V₃Si (trivanadium silicide) (Pm-3n, cubic), randomly distributed substitutional Si on V sites, 6.2 per 100 lattice sites, or 8% of the V sites / GGA-PBEsol / typical Si–Si NN distance: 2.67 Å / typical nearest-neighbor distance from Si to V: 2.54 Å / typical V–V NN distance: 2.31 Å
cristobalite-like germanium(IV) selenide (I-42d, tetragonal), Gd replacing Ge / r²SCAN+rVV10 / Bader charge of the Gd atom in charge state +1: 1.85 e / Bader charge of the Gd atom in charge state -1: 1.80 e
NCCN* dissociation to CCN* + N* at the (211) surface of rhodium / RPBE//rev-vdW-DF2 (remark: not checked against measurements) / reaction energy for separately adsorbed reactants and products: -0.80 eV
gas-phase ion-pair formation e⁻ + GeCl3(SMe) → GeCl3⁻ + SMe⁺ + e⁻ / r²SCAN-D4//ωB97X-D3(BJ) (remark: not checked against measurements) / reaction threshold energy from thermochemistry at 0 K: 8.24 eV